{"compound": "Zn3Al24O40", "space_group": "Cm, #8", "method": "r2SCAN", "remark": "the magnetic order is undecided", "largest atom-resolved magnetic moment [μ_B]": 0.61, "volume magnetization μ_0M [T]": 0.04, "absolute value of the spin polarization at E_F [%]": 66, "ferromagnetic stabilization energy relative to the lowest competing magnetic order [meV per magnetic atom]": 0.0}
{"compound": "Tb3Se2", "space_group": "R-3m, #166", "method": "r²SCAN+rVV10", "remark": "4f moments left out", "largest atom-resolved magnetic moment [μ_B]": 0.18, "volume magnetization μ_0M [T]": 0.09, "absolute value of the spin polarization at E_F [%]": 34}
{"compound": "MnSn7Nb8O28", "space_group": "C2, #5", "method": "r²SCANh", "remark": "the magnetic order is undecided", "largest atom-resolved magnetic moment [μ_B]": 4.17, "volume magnetization μ_0M [T]": 0.09}
{"compound": "SrIr2", "space_group": "Fd-3m", "method": "r2SCAN", "largest atom-resolved magnetic moment [μ_B]": 0.26, "volume magnetization μ_0M [T]": 0.10, "absolute value of the spin polarization at E_F [%]": 4, "ferromagnetic stabilization energy relative to the lowest competing magnetic order [meV per magnetic atom]": 6}
{"compound": "Cd24Zn7CrO32", "space_group": "Cm, #8", "method": "r2SCAN", "remark": "the magnetic order is undecided", "largest atom-resolved magnetic moment [μ_B]": 1.56, "volume magnetization μ_0M [T]": 0.03, "absolute value of the spin polarization at E_F [%]": 8, "ferromagnetic stabilization energy relative to the lowest competing magnetic order [meV per magnetic atom]": 0.0}
{"compound": "UZrN2", "space_group": "R-3m, #166", "method": "r²SCAN+rVV10", "largest atom-resolved magnetic moment [μ_B]": 1.62, "volume magnetization μ_0M [T]": 0.46, "absolute value of the spin polarization at E_F [%]": 10, "ferromagnetic stabilization energy relative to the lowest competing magnetic order [meV per magnetic atom]": 12}
{"compound": "WIn31Sn16S16", "space_group": "P2", "method": "r²SCAN+rVV10", "remark": "the magnetic order is undecided", "largest atom-resolved magnetic moment [μ_B]": 1.48, "volume magnetization μ_0M [T]": 0.02, "absolute value of the spin polarization at E_F [%]": 76, "ferromagnetic stabilization energy relative to the lowest competing magnetic order [meV per magnetic atom]": 0.0}
{"compound": "CaMn2F6", "space_group": "P4_2/mnm, #136", "method": "r²SCAN+U", "largest atom-resolved magnetic moment [μ_B]": 4.27, "volume magnetization μ_0M [T]": 0.00, "ferromagnetic stabilization energy relative to the lowest competing magnetic order [meV per magnetic atom]": -11}